Computed values

Crystal	Theory	Remark	Log10 of the forward rate constant in s⁻¹ (200 °C, per site at unit coverages)	Log10 of the forward rate constant in s⁻¹ (300 °C, per site at unit coverages)	Log10 of the forward rate constant in s⁻¹ (400 °C, per site at unit coverages)	Log10 of the backward rate constant in s⁻¹ (300 °C, per site at unit coverages)
cyclo[C(C(C)(CH2))CHCHC(CH2)CHCH](ads) + O(ads) → cyclo[C(C(C)(CH))CHCHC(CH2)CHCH](ads) + OH(ads) on Ru(0001)	harmonic transition-state theory on rev-vdW-DF2	this method missed its lab check on barriers	-3.7	-0.7	1.4	6.0